Computed values

With HSE06, we obtain for tetragonal Ba₂SrLu₂O₅Te (I4/mmm) an energy of mixing from Sr3Lu2O5Te and Ba3Lu2O5Te in the P4/mmm structure of -16.60 meV/atom.